We ran PBEsol ΔSCF on r²SCAN+rVV10 geometries on an N atom (in C4H12N, which has no bond to the surface; bonded to 3 H and C; donating 2 H bonds to O) of reacted BuNH2 (turned into C4H12N (with H from the slab, with no bond to the surface)) on hydroxylated anatase TiO₂ (001) facet with 4.7 singly coordinated OH groups per nm² (adsorbate coverage of 0.78 per nm²) (remark: the real surface's full reconstruction is left out; other products may be lower) and found that its N 1s binding energy (referenced to the vacuum level of the adsorbate-free surface, calibrated to one measured line) is 407.16 eV.
When an N atom (in C3H12HfN3; bonded to 2 H and Hf; one of 2 alike) of the adsorbed product of the step N-Hf(NH2)(NEtMe)2* + NH3 → N-Hf(NH2)2(NEtMe)* + HNEtMe (earlier: Hf(NEtMe)4 binds at N-H and loses NEtMe as HNEtMe, then NH3 replaces the grafted group's NEtMe with NH2, releasing HNEtMe) on β-Si₃N₄(0001) slab terminated by 6.0 NH₂ and 6.0 NH per square nanometer of surface (adsorbate coverage of 0.67 per nm²) is calculated with HSE06 ΔSCF on r²SCAN+rVV10 geometries (remark: its lab check passed, but had no case like this; the product may have lower forms), the N 1s binding energy (referenced to the vacuum level of the adsorbate-free surface, calibrated to one measured line) is 401.33 eV and the ΔE_B(N 1s) relative to the substrate line is 0.89 eV.